Computed values

- MgCd2Zn3O6 (C222), -1% biaxial strain in the (010) plane: DFT (PBE) cell volume per atom 13.7 Å3/atom
- HfTi2N3 (P-3m1): r2SCAN meta-GGA cell volume per atom 10.2 Å3/atom
- Cu2AuSn (F-43m): PET-MAD-S 1.6 (machine-learned potential) cell volume per atom 15.9 Å3/atom
- NaLiS2 (P63/mmc): SevenNet-l3i5+D3(BJ) (machine-learned potential) cell volume per atom 18.4 Å3/atom
- SnSiO4 (C2221): PET-MAD-S 1.6 (machine-learned potential) cell volume per atom 16.3 Å3/atom
- ordered Ta0.2Nb0.8P (P-6m2): DFT (PBEsol) cell volume per atom 15.6 Å3/atom
- WSn2 (P6_222): DFT (PBE) cell volume per atom 19.9 Å3/atom
- TiRuO3 (R3c): r2SCAN meta-GGA cell volume per atom 10.3 Å3/atom